When the Mg-V-Ir compound MgV2Ir3 (space group P4/mmm, tetragonal) is calculated with SevenNet-0 (machine-learned potential), the bulk modulus is 239 GPa.
We ran r2SCAN on the (110) surface of CuAuSn (space group F-43m) (8.6 Å film) and found that its mean distance to the nearest neighbour is 2.608 Å, its distance between the film's outermost nuclei is 6.608 Å and its shortest distance between two atoms is 2.594 Å.